Calculated properties

When a rearranged form of fluorinated monoclinic ZrO2(-111), with F, after adsorbing 3.0 HF per nm² (1.33 nm² cell) is calculated with r2SCAN+rVV10 (remark: a rebuilt layer, which a real surface needn't reach; from a provisional projection), the initial mean ICOHP of intact O–Zr backbonds, surface O later bonded to 1 added H is -4.63 eV and the mean ICOHP of the intact O–Zr back bonds after modification, for surface O bonded to 1 added H is -3.20 eV.